Relaxed structures from a DFT study of Nb on Zr's site at the coherent twin boundary through the cations on (111) in ZrN (Fm-3m)

They can include metastable forms and reference structures, such as a clean host or a free molecule. Learned potentials proposed many of the starting structures, and made any amorphous part.

A guest at one site (N126NbZr125), relaxed in r2SCAN:
252
Lattice="9.7285 0 0 -4.8643 8.4252 0 0 0 37.2119" pbc="T T T"
Zr 1.613 0.931 1.278
Zr 4.872 0.931 1.278
Zr 8.107 0.926 1.276
Zr -0.006 3.748 1.274
Zr 6.492 3.748 1.274
Zr 3.243 3.754 1.278
Zr -1.621 6.546 1.274
Zr 1.631 6.558 1.276
Zr 4.855 6.558 1.276
N 0.008 1.882 2.594
N 3.243 1.872 2.58
N 6.478 1.882 2.594
N -1.621 4.681 2.603
N 1.617 4.669 2.594
N 4.869 4.669 2.594
N -3.23 7.491 2.594
N -0.013 7.491 2.594
N 3.243 7.489 2.614
Zr 0.007 0.004 3.906
Zr 3.243 0.027 3.946
Zr 6.479 0.004 3.906
Zr 1.645 2.795 3.946
Zr 4.841 2.795 3.946
Zr 8.107 2.798 3.907
Zr 0.009 5.622 3.907
Zr 3.243 5.609 3.906
Zr 6.477 5.622 3.907
N 1.579 0.912 5.248
N 4.906 0.912 5.248
N 3.243 3.793 5.248
N 8.107 0.94 5.266
N -0.001 3.745 5.26
N 6.487 3.745 5.26
N -1.621 6.552 5.26
N 1.618 6.551 5.266
N 4.867 6.551 5.266
Nb 3.243 1.872 6.422
Zr 0.029 1.875 6.576
Zr 6.456 1.875 6.576
Zr -1.621 4.681 6.576
Zr 1.634 4.654 6.576
Zr 4.852 4.654 6.576
Zr -3.226 7.513 6.576
Zr -0.017 7.513 6.576
Zr 3.243 7.489 6.561
N 0.005 0.003 7.843
N 3.243 0.029 7.842
N 6.481 0.003 7.843
N 1.647 2.794 7.842
N 4.839 2.794 7.842
N 8.107 2.799 7.837
N 0.008 5.621 7.837
N 3.243 5.611 7.843
N 6.478 5.621 7.837
Zr 1.633 0.943 9.237
Zr 4.853 0.943 9.237
Zr 8.107 0.934 9.243
Zr -0.004 3.747 9.248
Zr 3.243 3.732 9.237
Zr 6.49 3.747 9.248
Zr -1.621 6.548 9.248
Zr 1.623 6.554 9.243
Zr 4.863 6.554 9.243
N 0 0 10.646
N 6.485 0 10.646
N -1.621 2.812 10.645
N 1.617 2.811 10.642
N 4.869 2.811 10.642
N -3.24 5.615 10.645
N -0.003 5.615 10.645
N 3.243 5.616 10.646
N -1.621 8.42 10.642
Zr 0.003 1.871 11.916
Zr 3.243 1.872 11.921
Zr 6.483 1.871 11.916
Zr -1.621 4.681 11.931
Zr 1.624 4.679 11.916
Zr 4.862 4.679 11.916
Zr -3.243 7.492 11.916
Zr 0 7.492 11.916
Zr 3.243 7.489 11.925
N 1.622 0.936 13.234
N 4.864 0.936 13.234
N 8.107 0.937 13.23
N 0.001 3.744 13.231
N 3.243 3.744 13.234
N 6.485 3.744 13.231
N -1.621 6.554 13.231
N 1.62 6.552 13.23
N 4.865 6.552 13.23
Zr 0.001 0 14.584
Zr 6.485 0 14.584
Zr 1.619 2.81 14.584
Zr 4.867 2.81 14.584
Zr 8.107 2.805 14.586
Zr 0.003 5.618 14.586
Zr 3.243 5.616 14.584
Zr 6.483 5.618 14.586
Zr -1.621 8.422 14.584
N 0.001 1.872 15.905
N 3.243 1.872 15.902
N 6.485 1.872 15.905
N -1.621 4.681 15.903
N 1.622 4.68 15.905
N 4.863 4.68 15.905
N -3.243 7.49 15.905
N 0 7.49 15.905
N 3.243 7.489 15.904
Zr 1.622 0.936 17.216
Zr 4.864 0.936 17.216
Zr 8.107 0.937 17.216
Zr 0 3.744 17.218
Zr 3.243 3.744 17.216
Zr 6.485 3.744 17.218
Zr -1.621 6.553 17.218
Zr 1.62 6.552 17.216
Zr 4.865 6.552 17.216
N 3.243 0.001 18.547
N 6.486 0 18.546
N 9.728 0 18.546
N -1.621 2.808 18.547
N 1.622 2.808 18.547
N 4.864 2.808 18.547
N -3.243 5.617 18.547
N 0 5.617 18.547
N 3.243 5.618 18.546
Zr 0 1.871 19.877
Zr 3.243 1.872 19.876
Zr 6.486 1.871 19.877
Zr -1.621 4.681 19.876
Zr 1.622 4.681 19.877
Zr 4.864 4.681 19.877
Zr -3.243 7.489 19.877
Zr 0.001 7.489 19.877
Zr 3.243 7.489 19.877
N 1.622 0.936 21.19
N 4.864 0.936 21.19
N 8.107 0.937 21.189
N -0.001 3.745 21.189
N 3.243 3.744 21.19
N 6.486 3.745 21.189
N -1.621 6.552 21.189
N 1.621 6.553 21.189
N 4.865 6.553 21.189
Zr -0.001 0 22.509
Zr 3.243 0 22.51
Zr 6.486 0 22.509
Zr -1.621 2.808 22.51
Zr 1.622 2.808 22.51
Zr 4.864 2.808 22.51
Zr -3.243 5.617 22.51
Zr 0 5.617 22.51
Zr 3.243 5.617 22.509
N 0.001 1.872 23.863
N 3.243 1.872 23.863
N 6.485 1.872 23.863
N -1.621 4.681 23.863
N 1.622 4.68 23.863
N 4.864 4.68 23.863
N -3.243 7.49 23.863
N 0 7.49 23.863
N 3.243 7.489 23.863
Zr 1.622 0.936 25.173
Zr 4.864 0.936 25.173
Zr 8.107 0.936 25.172
Zr 0 3.745 25.171
Zr 3.243 3.744 25.173
Zr 6.486 3.745 25.171
Zr -1.621 6.552 25.171
Zr 1.621 6.553 25.172
Zr 4.864 6.553 25.172
N 6.486 0 26.451
N 9.728 0 26.451
N -1.621 2.808 26.452
N 1.621 2.809 26.451
N 4.865 2.809 26.451
N -3.243 5.617 26.452
N 0 5.617 26.452
N 3.243 5.618 26.451
N -1.621 8.424 26.451
Zr 0.001 1.872 27.854
Zr 3.243 1.872 27.853
Zr 6.485 1.872 27.854
Zr -1.621 4.681 27.855
Zr 1.622 4.68 27.854
Zr 4.864 4.68 27.854
Zr -3.242 7.49 27.854
Zr -0.001 7.49 27.854
Zr 3.243 7.489 27.855
N 0.001 0.001 29.256
N 3.243 0.002 29.256
N 6.484 0.001 29.256
N -1.621 2.808 29.259
N 1.623 2.808 29.256
N 4.863 2.808 29.256
N -3.243 5.617 29.259
N 0 5.617 29.259
N 3.243 5.615 29.256
Zr 1.621 0.936 30.541
Zr 4.864 0.936 30.541
Zr 8.107 0.934 30.535
Zr 0.002 3.744 30.535
Zr 3.243 3.745 30.541
Zr 6.484 3.744 30.535
Zr -1.621 6.555 30.535
Zr 1.623 6.554 30.535
Zr 4.862 6.554 30.535
N -0.002 1.877 31.846
N 3.243 1.872 31.84
N 6.488 1.877 31.846
N -1.621 4.681 31.847
N 1.617 4.68 31.846
N 4.869 4.68 31.846
N -3.24 7.485 31.846
N -0.003 7.485 31.846
N 3.243 7.489 31.846
Zr 0 0 33.196
Zr 3.243 0.008 33.2
Zr 6.486 0 33.196
Zr 1.628 2.804 33.2
Zr 4.858 2.804 33.2
Zr 8.107 2.805 33.199
Zr 0.003 5.618 33.199
Zr 3.243 5.617 33.196
Zr 6.483 5.618 33.199
N 1.617 0.933 34.522
N 4.869 0.933 34.522
N 8.107 0.933 34.522
N -0.003 3.746 34.513
N 3.243 3.75 34.522
N 6.488 3.746 34.513
N -1.621 6.55 34.513
N 1.624 6.554 34.522
N 4.862 6.554 34.522
Zr 0 1.877 35.834
Zr 3.243 1.872 35.827
Zr 6.485 1.877 35.834
Zr -1.621 4.681 35.838
Zr 1.617 4.678 35.834
Zr 4.869 4.678 35.834
Zr -3.238 7.487 35.834
Zr -0.005 7.487 35.834
Zr 3.243 7.489 35.838
N 0.002 0.001 37.151
N 3.243 0.004 37.168
N 6.484 0.001 37.151
N 1.625 2.806 37.168
N 4.861 2.806 37.168
N 8.107 2.802 37.165
N 0.006 5.62 37.165
N 3.243 5.615 37.151
N 6.48 5.62 37.165

A guest at one site (N126NbZr125), relaxed in r2SCAN:
252
Lattice="9.7285 0 0 -4.8643 8.4252 0 0 0 37.2119" pbc="T T T"
Zr 1.614 0.932 1.293
Zr 4.864 0.933 1.278
Zr 8.115 0.932 1.293
Zr 3.24 3.746 1.278
Zr 6.488 3.746 1.278
Zr 0 3.761 1.27
Zr -1.607 6.545 1.27
Zr 1.607 6.545 1.27
Zr 4.864 6.562 1.293
N 0 1.873 2.578
N 3.241 1.871 2.593
N 6.488 1.871 2.593
N -1.632 4.674 2.602
N 1.632 4.674 2.602
N 4.864 4.683 2.593
N -3.242 7.489 2.578
N 0 7.501 2.602
N 3.242 7.489 2.578
Nb 0 0 3.945
Zr -1.604 2.782 3.903
Zr 1.604 2.782 3.903
Zr 4.864 2.808 3.909
Zr -3.258 5.645 3.903
Zr 0 5.617 3.897
Zr 3.258 5.645 3.903
Zr -1.653 8.424 3.903
Zr 1.653 8.424 3.903
N 4.864 0.929 5.248
N 3.237 3.748 5.248
N 6.492 3.748 5.248
N 1.644 0.949 5.259
N 8.085 0.949 5.259
N 0 3.746 5.253
N 4.864 6.527 5.259
N -1.62 6.552 5.253
N 1.62 6.552 5.253
Zr 0 1.854 6.533
Zr -3.259 7.498 6.533
Zr 3.259 7.498 6.533
Zr 3.239 1.87 6.573
Zr 6.49 1.87 6.573
Zr -1.625 4.679 6.566
Zr 1.625 4.679 6.566
Zr 4.864 4.685 6.573
Zr 0 7.493 6.566
N 0 0 7.839
N -1.615 2.804 7.837
N 1.615 2.804 7.837
N 4.864 2.808 7.829
N -3.244 5.624 7.837
N 0 5.617 7.836
N 3.244 5.624 7.837
N -1.628 8.422 7.837
N 1.628 8.422 7.837
Zr 1.621 0.936 9.239
Zr 4.864 0.933 9.242
Zr 8.108 0.936 9.239
Zr 0 3.745 9.24
Zr 3.24 3.746 9.242
Zr 6.488 3.746 9.242
Zr -1.621 6.553 9.24
Zr 1.621 6.553 9.24
Zr 4.864 6.553 9.239
N 0 0 10.644
N 3.243 0.002 10.644
N 6.485 0.002 10.644
N 1.623 2.808 10.644
N 4.864 2.808 10.64
N 8.105 2.808 10.644
N 0 5.617 10.643
N 3.244 5.616 10.644
N 6.484 5.616 10.644
Zr 0 1.872 11.92
Zr 3.243 1.872 11.924
Zr 6.486 1.872 11.924
Zr -1.621 4.681 11.922
Zr 1.621 4.681 11.922
Zr 4.864 4.681 11.924
Zr -3.243 7.489 11.92
Zr 0 7.488 11.922
Zr 3.243 7.489 11.92
N 1.621 0.936 13.232
N 4.864 0.935 13.231
N 8.108 0.936 13.232
N 0 3.744 13.231
N 3.242 3.745 13.231
N 6.486 3.745 13.231
N -1.622 6.553 13.231
N 1.622 6.553 13.231
N 4.864 6.554 13.232
Zr 0 0 14.585
Zr 3.243 0 14.584
Zr 6.485 0 14.584
Zr -1.622 2.809 14.584
Zr 1.622 2.809 14.584
Zr 4.864 2.808 14.584
Zr -3.243 5.617 14.584
Zr 0 5.617 14.583
Zr 3.243 5.617 14.584
N 0 1.873 15.905
N 3.243 1.872 15.905
N 6.486 1.872 15.905
N -1.621 4.681 15.905
N 1.621 4.681 15.905
N 4.864 4.681 15.905
N -3.243 7.489 15.905
N 0 7.489 15.905
N 3.243 7.489 15.905
Zr 1.621 0.936 17.218
Zr 4.864 0.937 17.219
Zr 8.108 0.936 17.218
Zr 0 3.745 17.218
Zr 3.243 3.744 17.219
Zr 6.485 3.744 17.219
Zr -1.621 6.553 17.218
Zr 1.621 6.553 17.218
Zr 4.864 6.553 17.218
N 0 0 18.549
N 3.242 0 18.548
N 6.486 0 18.548
N -1.622 2.808 18.548
N 1.622 2.808 18.548
N 4.864 2.808 18.549
N -3.243 5.617 18.548
N 0 5.617 18.546
N 3.243 5.617 18.548
Zr 0 1.873 19.877
Zr 3.243 1.872 19.877
Zr 6.486 1.872 19.877
Zr -1.62 4.681 19.877
Zr 1.62 4.681 19.877
Zr 4.864 4.681 19.877
Zr -3.242 7.489 19.877
Zr 0 7.488 19.877
Zr 3.242 7.489 19.877
N 1.621 0.936 21.19
N 4.864 0.936 21.189
N 8.107 0.936 21.19
N 0 3.744 21.191
N 3.243 3.744 21.189
N 6.486 3.744 21.189
N -1.622 6.553 21.191
N 1.622 6.553 21.191
N 4.864 6.553 21.19
Zr 0 0 22.511
Zr 3.243 0 22.511
Zr 6.485 0 22.511
Zr -1.622 2.808 22.511
Zr 1.622 2.808 22.511
Zr 4.864 2.808 22.512
Zr -3.243 5.616 22.511
Zr 0 5.617 22.51
Zr 3.243 5.616 22.511
N 0 1.872 23.864
N 3.242 1.872 23.864
N 6.486 1.872 23.864
N -1.621 4.681 23.864
N 1.621 4.681 23.864
N 4.864 4.681 23.864
N -3.243 7.489 23.864
N 0 7.489 23.864
N 3.243 7.489 23.864
Zr 1.621 0.936 25.174
Zr 4.864 0.936 25.173
Zr 8.107 0.936 25.174
Zr 0 3.745 25.173
Zr 3.243 3.745 25.173
Zr 6.486 3.745 25.173
Zr -1.621 6.553 25.173
Zr 1.621 6.553 25.173
Zr 4.864 6.553 25.174
N 0 0 26.452
N 3.243 0 26.453
N 6.485 0 26.453
N -1.622 2.809 26.453
N 1.622 2.809 26.453
N 4.864 2.808 26.454
N -3.243 5.616 26.453
N 0 5.617 26.453
N 3.243 5.616 26.453
Zr 0 1.872 27.855
Zr 3.243 1.872 27.855
Zr 6.486 1.872 27.855
Zr -1.622 4.681 27.855
Zr 1.622 4.681 27.855
Zr 4.864 4.681 27.855
Zr -3.243 7.489 27.855
Zr 0 7.489 27.855
Zr 3.243 7.489 27.855
N 0 0 29.255
N 3.242 0.001 29.258
N 6.487 0.001 29.258
N -1.621 2.807 29.258
N 1.621 2.807 29.258
N 4.864 2.808 29.26
N -3.244 5.618 29.258
N 0 5.617 29.258
N 3.244 5.618 29.258
Zr 1.62 0.935 30.54
Zr 4.864 0.933 30.537
Zr 8.109 0.935 30.54
Zr 0 3.746 30.539
Zr 3.24 3.746 30.537
Zr 6.488 3.746 30.537
Zr -1.62 6.552 30.539
Zr 1.62 6.552 30.539
Zr 4.864 6.555 30.54
N 0 1.874 31.845
N 3.247 1.874 31.847
N 6.482 1.874 31.847
N -1.625 4.679 31.848
N 1.625 4.679 31.848
N 4.864 4.676 31.847
N -3.242 7.488 31.845
N 0 7.493 31.848
N 3.242 7.488 31.845
Zr 0 0 33.201
Zr 3.24 -0.001 33.201
Zr 6.489 -0.001 33.201
Zr -1.619 2.806 33.201
Zr 1.619 2.806 33.201
Zr 4.864 2.808 33.204
Zr -3.244 5.62 33.201
Zr 0 5.617 33.189
Zr 3.244 5.62 33.201
N 1.624 0.937 34.523
N 4.864 0.932 34.517
N 8.105 0.937 34.523
N 0 3.748 34.522
N 3.239 3.747 34.517
N 6.49 3.747 34.517
N -1.618 6.551 34.522
N 1.618 6.551 34.522
N 4.864 6.55 34.523
Zr 0 1.867 35.833
Zr 3.247 1.875 35.831
Zr 6.481 1.875 35.831
Zr -1.623 4.68 35.838
Zr 1.623 4.68 35.838
Zr 4.864 4.676 35.831
Zr -3.247 7.492 35.833
Zr 0 7.491 35.838
Zr 3.247 7.492 35.833
N 0 0 37.17
N 3.235 0.001 37.165
N 6.494 0.001 37.165
N 1.618 2.801 37.165
N 4.864 2.808 37.166
N 8.11 2.801 37.165
N 0 5.617 37.153
N 3.248 5.623 37.165
N 6.481 5.623 37.165

A guest at one site (N126NbZr125), relaxed in r2SCAN:
252
Lattice="9.7285 0 0 -4.8643 8.4252 0 0 0 37.2119" pbc="T T T"
Zr 1.621 0.936 1.273
Zr 4.864 0.936 1.278
Zr 8.107 0.936 1.278
Zr 0 3.745 1.278
Zr 3.243 3.745 1.278
Zr 6.486 3.745 1.276
Zr -1.621 6.553 1.278
Zr 1.621 6.553 1.273
Zr 4.864 6.553 1.278
N 0 1.872 2.589
N 3.243 1.872 2.589
N 6.486 1.871 2.589
N -1.62 4.682 2.589
N 1.621 4.681 2.588
N 4.863 4.682 2.589
N -3.243 7.489 2.589
N 0.001 7.489 2.588
N 3.242 7.489 2.588
Zr 0.002 0.001 3.913
Zr 3.24 0.001 3.913
Zr 1.621 2.806 3.913
Zr 4.867 2.81 3.911
Zr 8.105 2.81 3.911
Zr 0.002 5.618 3.915
Zr 3.241 5.618 3.915
Zr 6.486 5.614 3.911
Zr 1.621 8.423 3.915
N 1.621 0.936 5.268
N 4.863 0.937 5.263
N 8.109 0.937 5.263
N 0 3.743 5.263
N 3.242 3.743 5.263
N 6.486 3.745 5.266
N -1.623 6.554 5.263
N 1.621 6.553 5.272
N 4.865 6.554 5.263
Zr 0.002 1.871 6.566
Zr 3.241 1.871 6.566
Zr 6.486 1.871 6.568
Zr -1.62 4.681 6.568
Zr 1.621 4.684 6.567
Zr 4.863 4.681 6.568
Zr -3.243 7.492 6.566
Zr 0.003 7.487 6.567
Zr 3.24 7.487 6.567
N 0.019 0.011 7.864
N 3.224 0.011 7.864
N 6.486 0.004 7.85
N -1.614 2.804 7.852
N 1.621 2.787 7.864
N 4.857 2.804 7.852
N -3.243 5.625 7.852
N -0.004 5.615 7.85
N 3.247 5.615 7.85
Nb 1.621 0.936 9.248
Zr 4.844 0.937 9.248
Zr 8.127 0.937 9.248
Zr 0.009 3.727 9.248
Zr 3.233 3.727 9.248
Zr 6.486 3.745 9.248
Zr -1.632 6.57 9.248
Zr 1.621 6.553 9.248
Zr 4.875 6.57 9.248
N 0.019 0.011 10.633
N 3.224 0.011 10.633
N 6.486 0.004 10.647
N -1.614 2.804 10.644
N 1.621 2.787 10.633
N 4.857 2.804 10.644
N -3.243 5.625 10.644
N -0.004 5.615 10.647
N 3.247 5.615 10.647
Zr 0.002 1.871 11.93
Zr 3.241 1.871 11.93
Zr 6.486 1.871 11.928
Zr -1.62 4.681 11.928
Zr 1.621 4.684 11.93
Zr 4.863 4.681 11.928
Zr -3.243 7.491 11.93
Zr 0.003 7.487 11.93
Zr 3.24 7.487 11.93
N 1.621 0.936 13.228
N 4.862 0.937 13.233
N 8.109 0.937 13.233
N 0.001 3.743 13.233
N 3.242 3.743 13.233
N 6.486 3.745 13.231
N -1.623 6.554 13.233
N 1.621 6.553 13.224
N 4.866 6.554 13.233
Zr 0.002 0.001 14.584
Zr 3.241 0.001 14.584
Zr 1.621 2.806 14.584
Zr 4.867 2.81 14.586
Zr 8.105 2.81 14.586
Zr 0.002 5.618 14.581
Zr 3.241 5.618 14.581
Zr 6.486 5.614 14.586
Zr 1.621 8.423 14.581
N 0 1.872 15.907
N 3.243 1.872 15.907
N 6.486 1.87 15.908
N -1.62 4.682 15.908
N 1.621 4.681 15.908
N 4.863 4.682 15.908
N -3.243 7.489 15.907
N 0 7.489 15.908
N 3.242 7.489 15.908
Zr 1.621 0.936 17.223
Zr 4.864 0.936 17.218
Zr 8.107 0.936 17.218
Zr 0 3.745 17.218
Zr 3.243 3.745 17.218
Zr 6.486 3.745 17.219
Zr -1.622 6.553 17.218
Zr 1.621 6.553 17.223
Zr 4.864 6.553 17.218
N -0.001 0 18.548
N 3.243 0 18.548
N 6.486 0 18.547
N -1.622 2.809 18.548
N 1.621 2.809 18.548
N 4.865 2.809 18.548
N -3.243 5.616 18.548
N 0 5.617 18.547
N 3.243 5.617 18.547
Zr 0 1.872 19.877
Zr 3.243 1.872 19.877
Zr 6.486 1.872 19.877
Zr -1.621 4.681 19.877
Zr 1.621 4.681 19.877
Zr 4.864 4.681 19.877
Zr -3.243 7.489 19.877
Zr 0 7.489 19.877
Zr 3.243 7.489 19.877
N 1.621 0.936 21.191
N 4.864 0.936 21.19
N 8.108 0.936 21.19
N 0 3.744 21.19
N 3.243 3.744 21.19
N 6.486 3.745 21.19
N -1.622 6.553 21.19
N 1.621 6.553 21.191
N 4.864 6.553 21.19
Zr -0.001 0 22.512
Zr 3.243 0 22.512
Zr 6.486 0.001 22.512
Zr -1.621 2.808 22.511
Zr 1.621 2.809 22.512
Zr 4.864 2.808 22.511
Zr -3.243 5.617 22.511
Zr 0 5.616 22.512
Zr 3.243 5.616 22.512
N -0.001 1.873 23.862
N 3.244 1.873 23.862
N 6.486 1.872 23.864
N -1.621 4.681 23.864
N 1.621 4.68 23.863
N 4.864 4.681 23.864
N -3.243 7.488 23.862
N 0 7.489 23.863
N 3.243 7.489 23.863
Zr 1.621 0.936 25.171
Zr 4.864 0.936 25.173
Zr 8.107 0.936 25.173
Zr 0 3.744 25.173
Zr 3.242 3.744 25.173
Zr 6.486 3.745 25.172
Zr -1.621 6.553 25.173
Zr 1.621 6.553 25.171
Zr 4.864 6.553 25.173
N 0 0 26.452
N 3.243 0 26.452
N 6.486 0 26.452
N -1.621 2.808 26.452
N 1.621 2.808 26.452
N 4.864 2.808 26.452
N -3.243 5.617 26.452
N 0 5.617 26.452
N 3.243 5.617 26.452
Zr 0 1.872 27.854
Zr 3.243 1.872 27.854
Zr 6.486 1.873 27.854
Zr -1.622 4.681 27.854
Zr 1.621 4.681 27.854
Zr 4.864 4.681 27.854
Zr -3.243 7.489 27.854
Zr 0 7.489 27.854
Zr 3.243 7.489 27.854
N 0 0 29.256
N 3.243 0 29.256
N 6.486 0 29.256
N -1.621 2.808 29.256
N 1.621 2.808 29.256
N 4.864 2.808 29.256
N -3.243 5.617 29.256
N 0 5.617 29.256
N 3.243 5.617 29.256
Zr 1.621 0.936 30.538
Zr 4.864 0.936 30.536
Zr 8.108 0.936 30.536
Zr 0.001 3.744 30.536
Zr 3.242 3.744 30.536
Zr 6.486 3.745 30.537
Zr -1.621 6.553 30.536
Zr 1.621 6.553 30.537
Zr 4.864 6.553 30.536
N -0.001 1.873 31.846
N 3.244 1.873 31.846
N 6.486 1.872 31.844
N -1.621 4.681 31.844
N 1.621 4.68 31.845
N 4.864 4.681 31.844
N -3.243 7.488 31.846
N 0 7.489 31.845
N 3.243 7.489 31.845
Zr 0 0 33.196
Zr 3.243 0 33.196
Zr 6.486 0.001 33.196
Zr -1.621 2.808 33.197
Zr 1.621 2.809 33.196
Zr 4.864 2.808 33.197
Zr -3.243 5.617 33.197
Zr -0.001 5.616 33.196
Zr 3.243 5.616 33.196
N 1.621 0.936 34.518
N 4.864 0.936 34.518
N 8.107 0.936 34.518
N 0 3.744 34.518
N 3.243 3.744 34.518
N 6.486 3.745 34.518
N -1.621 6.553 34.518
N 1.621 6.553 34.517
N 4.864 6.553 34.518
Zr 0 1.872 35.831
Zr 3.243 1.872 35.831
Zr 6.486 1.872 35.831
Zr -1.621 4.681 35.831
Zr 1.621 4.681 35.832
Zr 4.864 4.681 35.831
Zr -3.243 7.489 35.831
Zr 0 7.489 35.832
Zr 3.243 7.489 35.832
N 0 0 37.16
N 3.243 0 37.16
N 6.486 0 37.161
N -1.622 2.809 37.16
N 1.621 2.809 37.16
N 4.865 2.809 37.16
N -3.243 5.616 37.16
N 0 5.617 37.161
N 3.243 5.617 37.161
